Calculated properties

At the r²SCAN level, antipolar orthorhombic (Pbca) ZrO2 with Y on 6.25% of the cation sites and compensating vacancies on 1.56% of the O sites (clamped to the polar phase's (111) plane at +2% biaxial strain, in its own lowest orientation, one quasi-random Zr30Y2O63 cell) (remark: not checked against measurements) shows a film energy relative to the polar orthorhombic phase (Pca2_1) film of 1.0 meV per formula unit.